{"formula": "CH3CH2OH* → CH3CHOH* + H* on Ru(0001) precovered with 11.8 F/nm²", "case": "simulation cell of 1.02 nm² in the surface plane", "xc": "rev-vdW-DF2", "remark": "this method missed its lab check on clean surfaces' barriers; includes a transfer of charge that depends on the cell, and is probably overstated", "reverse activation barrier from the separately adsorbed products [eV]": 1.40}